Simulation summary

At the r²SCAN level, the (001) face of BiHP4O12 (space group P-1) (top layer O, then O and PO) shows an outward relaxation of surface O atoms relative to the slab center of -0.92 Å.